Calculated properties

gaseous Ti(NH2)3(NMe2)⁺, doublet, cation of: triamido(dimethylamido)titanium
functional: ωB97X-D3(BJ)
highest amido-group spin population (Hirshfeld): 0.04
Hirshfeld spin population on the dimethylamido ligand: 0.93